First-principles data

Formula & Symmetry & Theory & Electronic DOS in a window of about ±0.2 eV centered on the Fermi energy [states/eV per atom] \\
\hline
Ni2GeSi & Pmn21 & DFT (PBEsol) & 0.260 \\